Calculated properties

| Formula | Space group | Case | experimental value | Functional | Remark | Result |
|---|---|---|---|---|---|---|
| amorphous Al3O3N | - | reaction Al-N + H2O → Al-OH + H-N of one molecule with one Al-N bond, at one 1.78 Å bond picked as typical, with the attacked Al bonded to 2 O and 2 N, and the leaving N to 4 Al at angles of 94°, 110° and 116° to the bond | - | r²SCAN+rVV10 | this method missed its lab check on reaction energies; a learned potential made the glass; other bonds change too; the search is unsure in glasses with a metal; the attacked bond doesn't fully break | reaction energy relative to the gas-phase molecule and the pristine glass (negative = exothermic) 0.63 eV |
| zinc-blende GaP | F-43m | O-for-P substitution (OP), charge -1 | - | DFT-HSE06 | from a small supercell, whose images affect the defect strongly | O–Ga distance to the 4 nearest Ga neighbors 2.11 angstrom; k_stretch(O–Ga) for the 4 nearest Ga atoms 1.9 eV/Å² |
| gaseous bis(cyclopentadienyl)dimethylhafnium (HfCp2Me2) | - | Hf atom (bonded to 12 C), isolated molecule | - | r²SCAN+rVV10 | - | shortest Hf–C bond length 2.24 angstrom; longest Hf–C bond length 2.53 angstrom |
| non-crystalline SiO₂ carrying 4.1 Si-CH₃ terminations per nm² of surface | - | C atom (in a molecule with no bond to the surface; bonded to 3 H and C; one of 3 alike) of intact adsorbed GaEt3, coverage 0.69 per nm² | - | r²SCAN ΔSCF on r²SCAN+rVV10 geometries | its lab check passed, but had no case like this; one small patch, and a learned potential made the glass | C 1s core-electron binding energy (CEBE) from the adsorbate-free substrate's vacuum level on a scale anchored to one measured line 289.14 eV |
| InGaZnO₄ (amorphous, low density, 5.53 g/cm³) | - | In atom (bonded to 6 O; 2.56 Å from the defect) at interstitial H (charge -1; as a hydroxyl; nearest metals In at 2.6 Å, In at 2.7 Å, In at 2.9 Å, Ga at 3.1 Å and In at 3.3 Å) | - | HSE06 on r²SCAN geometries | such values missed their lab check, which had only other elements; a learned potential made the glass; metals trap two of the electrons, and in HSE06 such forms are almost never as stable as charge +1 | QCC C_Q for In-115 -167 MHz |
| Mo | Im-3m | free-standing 0.67 nm thick (110) film, 3 atomic layers, with 7.1 Cl atoms/nm² adsorbed in an ordered layer on the top face | - | PBEsol on rescaled r²SCAN geometries | not checked against measurements; the adsorbed atoms are so close that they probably repel and overlap | E_ads per Cl atom (vs. ½ Cl₂, negative = exothermic, ZPE excluded) -2.80 eV |
| TaC | Fm-3m | randomly placed W atoms on Ta sites, 12.0 per 100 lattice sites, or 24% of the Ta sites, atoms at rest, averaged over directions | - | LDA + Kubo-Greenwood on PBEsol geometries | not checked against measurements; over 15% unsure, as the sampled cells differ | ρ_res 35.6 μΩ cm; residual resistivity per unit defect concentration 3.0 μΩ cm per % of sites |
| Mn at the (10-11)[1-210] symmetric tilt grain boundary in hcp Ru | - | one solute atom per 0.66 nm² | - | DFT-PBEsol | only its sign in r2SCAN was checked against measurements | Rice-Wang change in work of separation per solute atom, solute at its most stable site on either fracture surface (negative if embrittling) 0.10 eV |
| alpha-Al₂O₃ | - | C–Si complex (CO–SiAl), charge -3, C1 symmetry, local vibrational mode: the 2nd highest of 2 | - | HSE06 at r²SCAN's lattice | its lab check passed, but had no case like this | vibrational frequency in the harmonic approximation 961 cm-1 |
| Si2N2O | Cmc21 | F on O's site next to a vacancy of Si, charge -1, spin 1, about C1 symmetry | - | PBEsol on HSE06 geometries | - | sum of F atomic spin populations 0.00 electrons; sum of N atomic spin populations 1.88 electrons; sum of O atomic spin populations 0.04 electrons; sum of Si atomic spin populations 0.08 electrons |
| clean Si(001)-(2×1) with one C atom in the nearest equivalent top-layer site not bonded to the reaction site | - | reaction Si2H6(g) → Si2H5* + H* (dissociative adsorption) at the two atoms of one dimer (bare Si and bare Si), 2.36 nm² cell | - | r²SCAN+rVV10 | - | ZPE contribution to the surface reaction barrier E_a, referenced to the adsorbed reactant -0.01 eV; zero-point energy correction to the transition-state energy relative to the separated reactants 0.01 eV; ZPE(adsorbed state before reaction) − ZPE(separated reactants) 0.02 eV; zero-point vibrational contribution to the energy of reaction, with the separated reactants as the zero of energy and the product as the final state 0.04 eV |
| product-side complex on the gas-phase ligand-exchange pathway from MoO₂F₂ + Zn(C₂H₅)₂ to MoO₂(C₂H₅)F + Zn(C₂H₅)F | - | singlet | - | ωB97X-D3(BJ) | - | r_Mo–F (bond cleaved in the reaction) 2.21 angstrom; Mo-F MBO (bond broken on reaction) 0.31; r_Zn–C (bond cleaved in the reaction) 3.87 angstrom; Zn-C MBO (bond broken on reaction) 0.00; Mo–C separation for the bond created by the reaction 2.10 angstrom; Mayer bond order of the Mo–C bond formed in the reaction 1.09 |
| VSi₂ | P6₂22 | Ge-for-Si substitution (Ge_Si) | - | RPBE | not checked against measurements | formation energy relative to the most stable Ge site in the extreme V-rich limit, where a native defect has zero formation energy 0.00 eV; formation energy relative to the most stable Ge site in the extreme Si-rich limit, where a native defect has zero formation energy 0.00 eV; defect formation energy relative to the lowest-energy Ge site, with chemical potentials halfway between their extremes 0.00 eV |
| amorphous Si₃N₄ film surface with NH₂ and NH site densities of 4.3 and 4.3 nm⁻², respectively | - | CF3COOH adsorbed, 1.16 nm² cell | - | rev-vdW-DF2//r²SCAN+rVV10 | not checked against measurements; one patch of a glass that a learned potential made; the slab has a lower form | molecular ΔE_ads (negative for binding) -0.85 eV |
| GaCuHf | P6₃/mmc | r2SCAN structure | - | r²SCAN+SOC + Boltzmann transport with a constant relaxation time | the same calculation in r2SCAN missed its lab check on Hall coefficients for a constant mean free path; the lattice has imaginary phonons at 295 K in one or more functionals | weak-field ordinary Hall coefficient at 295 K with the magnetic field along the a axis 0.298 ×10⁻¹⁰ m³/C; ordinary Hall coefficient R_0 in the low-field limit (T = 295 K, H ∥ c, negative for electrons) 5.18 ×10⁻¹⁰ m³/C; ordinary ⟨R_H⟩ (295 K, B → 0, orientation average) 1.93 ×10⁻¹⁰ m³/C |
| amorphous phase of In-Ga-Zn-O with 1:3:6 cation stoichiometry | - | Zn atom (neighbours O at 1.90, 1.93, 1.99 and 2.17 Å; nearest metal Zn at 3.04 Å; 4.34 Å from the defect) at an O vacancy (charge +1; the missing O was bonded to 2 Ga and 1 Zn; nearest metals Ga at 1.8 Å, Zn at 2.2 Å, Ga at 2.3 Å, Zn at 3.1 Å and Ga at 3.1 Å) | - | LAK on r²SCAN geometries | a learned potential made the glass; it may ionize in a larger cell; this form is never the stable one in HSE06 | l = 0 component of the spin population in the atom's PAW augmentation sphere 0.003 electrons; p-projected spin density integrated over the atomic PAW sphere 0.002 electrons; atomic d spin population ρ_d within the PAW radius 0.002 electrons |
| antipolar Pbca phase of HfO₂ with Gd and Ta substituted on 12.5% and 12.5% of the cation sites, respectively | - | stress-free, one quasi-random Hf24Gd4Ta4O64 cell | - | DFT-PBEsol | not checked against measurements | E − E_Pca2_1 -12.0 meV per formula unit |
| bare CoSi2(111), ending in a Si-Co-Si trilayer | - | surface Co atom (bonded to 7 Si, and to N of the adsorbate; 0.6 Å below the adsorbate-free surface's top heavy atom) beside intact adsorbed N2O, coverage 0.91 per nm² | - | PBEsol ΔSCF on r²SCAN+rVV10 geometries | its lab check passed, but had no case like this; its calibration, in a metal, may not carry over; at best metastable, as a reacted form is lower | Co 2p3/2 BE (vs. E_F, one-point calibration to experiment) 778.66 eV |
| NiSi | Pnma | S trapped at a vacancy of Si, S next to 6 Ni and 2 Si | - | DFT-r2SCAN | rough, from a coarse k-mesh | V_rel 2.1 Å³ |
| substrate-free cubic CeO₂ film (Fm-3m fluorite phase, (110) orientation, 8 cation layers) | - | with 1 NH3 taken up on each face per 42 Å² cell | - | r²SCAN+rVV10 | not checked against measurements | Δd_1,2/d_bulk (cation layers counted from the surface, average of both surfaces) -11.7 %; Δd_2,3/d_bulk (cation layers counted from the surface, average of both surfaces) 6.0 %; Δd_3,4/d_bulk (cation layers counted from the surface, average of both surfaces) -2.8 %; Δd_4,5/d_bulk (cation layers counted from the surface, average of both surfaces) 2.2 % |
| AbA CaC-stacked van der Waals heterostructure of monolayer WSSe (Se-W-S, Se side down) on monolayer WSe₂ | - | sites lettered from the bottom, anions in capitals, strained to a common lattice | - | rev-vdW-DF2 | not checked against measurements; sensitive to the choice of valence shells | energy relative to AbA BcB stacking -0.25 meV per unit cell; interlayer separation measured between the facing planes of atoms 3.210 angstrom |
| wurtzite ZnO | P6₃mc | Cu–H complex (Cu_Zn–Hᵢ), charge +1, spin 1/2, about Cs symmetry | - | PBEsol on HSE06 geometries | - | sum of Cu atomic spin populations 0.50 electrons; sum of H atomic spin populations -0.01 electrons; sum of O atomic spin populations 0.45 electrons; sum of Zn atomic spin populations 0.06 electrons |
| body-centered tetragonal In | - | - | electron–phonon coupling constant = 0.834 (fct, tunnelling spectroscopy) | RPBE | not checked against measurements | λ 1.11; transport e-ph coupling strength in the a direction, λ_tr,a 0.885; transport electron-phonon coupling constant λ_tr along c 0.895; ω_log 4.91 meV |
| bare Co(0001) | - | C atom (bonded to H and 2 C, and to Co of the surface; C-C 1.42 to 1.44 Å, C-surface Co 2.04 Å; one of 3 alike) of intact adsorbed aniline, coverage 1.19 per nm² | - | PBEsol ΔSCF on r²SCAN+rVV10 geometries | its lab check passed, but had no case like this | C 1s BE (vs. E_F, one-point calibration to experiment) 284.57 eV |